formula	space group	case	functional	remark	result	experiment
BaIn2Te4	Cccm	P at the Te position (site 1 of 2), 1 in 16	PBEsol	doubtful	net spin magnetic moment per cell 0.256 μ_B; maximum spin magnetic moment on a single atom 0.091 μ_B	-
HfCuGaAl	Pmmm	Zn at the Ga position, 1 in 8	r2SCAN+SOC	-	density of electronic states g(E) within roughly 0.4 eV on either side of the Fermi level 0.356 states/eV per atom	-
ZnTe	Pmmn	(010) surface plane, 19.8 Å film	HSE06	-	γ_surf 0.14 J/m2	ZnTe (F-43m): surface energy = 0.56 J/m² ((110) face, fracture energy, fracture experiments)
fluorite-type PtSn2	-	(110) surface plane, 9.1 Å film	HSE06	-	theoretical energy band gap 0.00 eV	-
Ta3Nb2Au	P4/mmm	-	PET-OMAD-S (machine-learned potential)	without LO-TO splitting	highest phonon wavenumber at q = 0 (without LO–TO splitting) 195 cm^-1	-
Zr2TiSnTe8	P2/m	sheet, 1 layer	LDA	-	workfunction 5.29 eV	-
Rh3Cu4Ni	Cmmm	-	SevenNet-l3i5 (machine-learned potential)	-	formation enthalpy 0.09 eV atom⁻¹	-
ScSeCl	Pmmn	sheet, 1 layer	evGW0@r2SCAN	-	theoretical energy band gap 3.96 eV	-
MnAu2Zn	-	(110) surface slab, about 9 Å thick, with Ag for the outermost Au	AM05	doubtful	spin polarization ratio near the Fermi energy -27.70 %	-
Pd13Au3	Amm2	-	r2SCAN	-	density of electronic states g(E) within roughly 0.4 eV on either side of the Fermi level 1.470 states/eV per atom	-
Ta2AlO6	P42/mnm	(100) surface, 7.0 Å film	LDA	doubtful: it includes the strain energy of another functional's geometry	γ_surf 1.47 J/m2	-
SrZn2As2	I4/mmm	(101) surface plane, 11.5 Å film	MS-PBEl	-	E_vac − E_CBM 3.57 eV	-
MgGaNO	Pca21	(100) surface plane, 5.6 Å film	r2SCAN+SOC	doubtful: it includes the strain energy of another functional's geometry	γ_surf 1.59 J/m2	-
MgIrCu2	P4/mmm	neutral Ir vacancy, 32-atom cell, from the pure elements	r2SCAN	-	energy of formation 1.15 eV	-
CaLa2Pd	Pnma	(001) surface, 9.6 Å film	HSE06	-	workfunction 3.02 eV	-
Heusler HfPd2Sn	Fm-3m	-	HSE06	-	density of electronic states g(E) within roughly 0.2 eV on either side of the Fermi level 0.289 states/eV per atom; average Fermi velocity 6.548 10⁵ m/s	-